First-principles data

With r²SCAN, we obtain for Ni3Y2 (Cmce) a density of states within about 0.2 eV of the Fermi level of 0.686 states/eV per atom, a shear modulus (Hill average) of 26.72 GPa, a Young's modulus (Hill average) of 73.95 GPa, a Poisson's ratio (Hill average) of 0.384, a longitudinal speed of sound in a polycrystal of 4.568 km/s and a transverse speed of sound in a polycrystal of 1.983 km/s.
With AM05+SOC, we obtain for NbIr (P4/mmm) (-2.4% biaxial strain in the (100) plane) a density of states within about 0.2 eV of the Fermi level of 0.807 states/eV per atom and a mean Fermi velocity of 5.947 10⁵ m/s.
Calculations on Ga6NiSr (P4/mmm) with LDA (VWN) yield a density of states within about 0.2 eV of the Fermi level of 0.287 states/eV per atom.
Calculations on Np2Rh2Zn (P4/mbm) with HSE06 yield a density of states within about 0.2 eV of the Fermi level of 0.558 states/eV per atom, a spin polarisation near the Fermi level of 7.15 % and a largest spin moment on one atom of 3.467 μB.
Calculations on Al4RhLa2Ge2 (I4/mmm) with BEEF-vdW yield a density of states within about 0.2 eV of the Fermi level of 0.504 states/eV per atom.
Calculations on MgSr2GeN (P2_1/m) with rev-vdW-DF2 (remark: doubtful) yield a density of states within about 0.2 eV of the Fermi level of 0.526 states/eV per atom.
With GGA-PBEsol, we obtain for Ga6AuLa (P4/mmm) (-1.5% biaxial strain in the (001) plane) a density of states within about 0.2 eV of the Fermi level of 0.278 states/eV per atom, an energy relative to the unstrained cell of 3.586 meV/atom and a mean in-plane stress, positive in tension of -1.873 GPa.
With optB88-vdW, we obtain for Cu3ScO6 (Cmmm) (-0.5% uniaxial strain along [010]) a density of states within about 0.2 eV of the Fermi level of 0.671 states/eV per atom.
Calculations on AgCu2 (P6_3/mmc) with HSE06 yield a density of states within about 0.2 eV of the Fermi level of 0.199 states/eV per atom.
Calculations on Ni4Ta3 (I4/mmm) (+2% uniaxial strain along [100], other dimensions held) with LDA yield a density of states within about 0.2 eV of the Fermi level of 0.530 states/eV per atom.
With r²SCAN, we obtain for InNbHfC (P-3m1) a density of states within about 0.2 eV of the Fermi level of 0.282 states/eV per atom, a shear modulus (Hill average) of 105.0 GPa, a Young's modulus (Hill average) of 256.5 GPa, an elastic constant C11 of 302.8 GPa, an elastic constant C12 of 76.25 GPa and an elastic constant C13 of 87.20 GPa.
Calculations on Al2CoRh2FeMn2 (P-4m2) with AM05 yield a density of states within about 0.2 eV of the Fermi level of 0.754 states/eV per atom, a spin polarisation near the Fermi level of 93.82 % and a largest spin moment on one atom of 2.930 μB.
Calculations on ZnNiMn2C (P4/mmm) with GGA-PBEsol yield a density of states within about 0.2 eV of the Fermi level of 0.720 states/eV per atom, a spin polarisation near the Fermi level of -55.65 %, a shear modulus (Hill average) of 55.17 GPa, a Young's modulus (Hill average) of 152.2 GPa, an elastic constant C11 of 350.8 GPa and an elastic constant C12 of 191.3 GPa.
Calculations on AlMo2Nb3 (P4/mmm) with MGGAC yield a density of states within about 0.2 eV of the Fermi level of 0.521 states/eV per atom.
With rSCAN, we obtain for Al4Cu2Ag (Cmmm) (on the lattice of RhCu2Al4) a density of states within about 0.2 eV of the Fermi level of 0.247 states/eV per atom.
With N12, we obtain for MgAu4In2 (I4/mmm) a density of states within about 0.2 eV of the Fermi level of 0.282 states/eV per atom.